Calculated properties

Task: estimate the r²SCAN + T-matrix and Boltzmann transport result for Si on In's site in ZnInGaO4 (R3m) (ordered model, charge +1, no free-carrier scattering, averaged over directions) (remark: this method missed its lab check on dopants that give free carriers; the defect's scattering is probably a little low; the real, disordered material conducts heat much less well).
Answer: critical defect concentration for a 10% drop in κ_L at 300 K 8e+19 cm^-3

Task: estimate the HSE06-D3(BJ)//r²SCAN+rVV10 result for the reaction [C2F3O2]* + MoO2Cl2 → Cl* + [C2F3O2]MoO2Cl at a full inhibitor layer of CF3COOH (bound by CF3COOH + NH2* → C2O2F3* + NH3; 3.4 per nm²) on amorphous Si3N4 with 4.3×10¹⁴ cm⁻² NH2 and 4.3×10¹⁴ cm⁻² NH (1.16 nm² supercell) (remark: not checked against measurements; its edge-sharing tetrahedra may be unusually reactive; one patch of a glass that a learned potential made; the slab has a lower form).
Answer: transition-state energy referenced to the reactants at infinite separation 1.27 eV, transition-state energy relative to the adsorbed state 2.11 eV, reaction energy from the separated reactants to the adsorbed products 0.14 eV and ΔE_rxn (separated reactants → separated products) 0.65 eV

Q: What does ωB97M-V/C-PCM//B3LYP-D4 give for Si–N bond cleavage in Si(NH2)3-N(CH3)2 (a cluster model of SiCN) by H3PO4 in aqueous solution (3 additional explicit water molecules, 1 M etchant, associative mechanism) (remark: this method missed its lab check; the change with temperature is unreliable; probably overstates the barrier, as another protonated group would leave first; ωB97M-V's Si-N barriers are far below those from measured etch rates)?
A: The log10 of the reaction rate per bond in 1/s from the Eyring equation at 80 °C with 1 M etchant is 5.9 and the log10 of the reaction rate per bond in 1/s from the Eyring equation at 160 °C with 1 M etchant is 7.3.

Q: What does DFT-PBEsol give for the band of the O-H stretch of hydrogen-bonded OH bonded to Si (the lower in wavenumber of 2 such; one mode per cell) at the reacting site before the step O-H* + Hf(NEtMe)4 → O-Hf(NEtMe)3* + HNEtMe on amorphous SiO2 with a surface OH density of 4.1 nm⁻² (cell area 1.5 nm²) (remark: not checked against measurements; one small patch, and a learned potential made the glass)?
A: The infrared intensity per cell for polarization perpendicular to the surface is 0.1 km/mol.

Task: estimate the PBE0-D3(BJ)/SMD//B3LYP-D4 result for the reaction of Cl2 with Ge(OH)2(SiH3)2 in water to give GeCl(OH)2(SiH3) and SiH3Cl (undissociated solutes at 1 mol L⁻¹ in pure water, no explicit solvent molecules) (remark: checked against only a few measurements).
Answer: ΔG_rxn at 25 °C -340.0 kJ mol⁻¹

Q: What does optB88-vdW//rev-vdW-DF2 give for Ta(N(CH3)2)4(NH2) adsorbed on N-terminated ε-TaN(10-11) (remark: the same calculation in rev-vdW-DF2 missed its lab check; some starts fell apart, so it may be short-lived)?
A: The formation energy taking Ta(s), CH4(g), NH3(g) and H2(g) as the reference states is 2.10 eV.

Q: What does ωB97M-V//ωB97X-D3(BJ) give for the gas-phase dissociation AlBr3(OMe2)⁺ → AlBr3⁺ + Me2O (remark: not checked against measurements)?
A: The dissociation energy D_0 is 2.46 eV.

Q: What does r²SCAN+rVV10 give for wurtzite GaN containing 8.33 at.% lutetium relative to total cations ((0001)-oriented film at -3% biaxial strain, single Ga44Lu4N48 special quasirandom structure)?
A: The average Z*_Born(Ga) for directions perpendicular to c is 2.61 e, the mean Z*_33 of Ga (3 ∥ c) is 2.78 e, the average Z*_Born(Lu) for directions perpendicular to c is 2.88 e, the mean Z*_33 of Lu (3 ∥ c) is 2.98 e, the average Z*_Born(N) for directions perpendicular to c is -2.64 e and the mean Z*_33 of N (3 ∥ c) is -2.80 e.

Task: estimate the hybrid DFT (HSE06) result for wurtzite Al0.75Sc0.25N with 2.08% Mg and 2.08% Zr on the cation sublattice (no applied stress, one SQS realization with cell contents Al34Sc12ZrMgN48) (remark: not checked against measurements).
Answer: a-axis length 3.237 Å and lattice parameter c 5.008 Å

Task: estimate the rev-vdW-DF2 result for breakdown of CCCCC already adsorbed on molybdenum (321) into CCC* and C2* (remark: this method missed its lab check).
Answer: forward barrier E_a,fwd, referenced to the adsorbed reactant 0.57 eV

Q: What does r²SCAN-D4//ωB97X-D3(BJ) give for gaseous NbF⁻ (quartet, anion of: niobium monofluoride) (remark: a ground state's spin is unsure)?
A: The electronic energy of the sextet state with respect to the quartet state is -0.13 eV.

Q: What does DFT (r2SCAN) give for a Rh_Si center in diamond cubic Si (Fd-3m) (total magnetic moment 1 μB for q = 0 and 0 μB for q = -1) (remark: such values missed their lab check)?
A: The emission bandwidth at 0 K for hole capture by a center of charge -1 is 0.12 eV.